compound & method & valence offset (film less substrate) [eV] & conduction offset (film less substrate) [eV] \\
\hline
Sr$_{2}$ZnN$_{2}$(001) covered by ScPtSb(110) & r2SCAN+rVV10 with HSE06 band edges & 0.759 & -0.0847 \\